Simulation summary

Formula & Case & Theory & Remark & Dissociation energy at 0 K [eV] \\
\hline
the gas-phase dissociation PO(OH)2⁺ → PO(OH) + OH⁺ & - & ωB97M-V//ωB97X-D3(BJ) & not checked against measurements & 7.22 \\
ScH$_2$(OH)⁻(g) → ScH$_2$⁻(g) + OH(g) & - & ωB97M-V//ωB97X-D3(BJ) & not checked against measurements; spin-contaminated & 5.44 \\
gas-phase dissociation Hacac⁻ → CH3CCHC(O)CH3⁻ + OH & parent molecule: acetylacetone (enol) & ωB97M-V//ωB97X-D3(BJ) & not checked against measurements; more diffuse functions might bind the anion more; the ion is at best metastable; a dipole-bound anion wouldn't show in this basis & 3.49 \\
removal of one neutral bromine atom from IrClBr⁺ in vacuum to leave IrCl⁺ & - & ωB97M-V//ωB97X-D3(BJ) & not checked against measurements; includes a large, rough spin-orbit shift; a ground state's spin is unsure & 2.43 \\
bond cleavage in isolated ZrCl(NH$_2$)$_2$⁻ giving ZrCl(NH$_2$) + NH$_2$⁻ & - & ωB97M-V//ωB97X-D3(BJ) & not checked against measurements; a ground state's spin is unsure & 4.39 \\
removal of a neutral NiPr$_2$ fragment from InCl$_2$(NiPr$_2$)⁺ in vacuum to leave InCl$_2$⁺ & - & ωB97M-V//ωB97X-D3(BJ) & not checked against measurements & 2.96 \\
gas-phase dissociation C6F14⁻ (much stretched) → CF3CFCF2CF2CF2CF3⁻ + F & parent molecule: perfluorohexane & ωB97M-V//ωB97X-D3(BJ) & not checked against measurements & 2.20 \\
gas-phase reaction CCl$_2$Br$_2$⁻ → CCl$_2$Br + Br⁻ & - & ωB97M-V//ωB97X-D3(BJ) & not checked against measurements & 0.40 \\